Calculated properties

- Pd2TaP2 [P-3m1, #164]: r2SCAN volume 15.7 Å^3/atom
- AuAsS2 [Cm, #8]: r2SCAN+D3(BJ) volume 22.6 Å^3/atom
- Sr3Bi2S4Te2 [R-3m]: rVV10 volume 30.1 Å^3/atom
- CaSO2 [Aea2, #41]: Hartree-Fock volume 15.2 Å^3/atom
- Ag10ZrHf [I4/mmm, #139]: LDA volume 16.7 Å^3/atom
- Al2ScRb3Sb3H3 [R3, #146]: r2SCAN volume 28.4 Å^3/atom
- wurtzite SiGe [P63mc]: GFN1-xTB (tight binding) volume 23.2 Å^3/atom
- TlAl2Ir3Mn3Ta3 [Imm2, #44]: HSE06 volume 14.6 Å^3/atom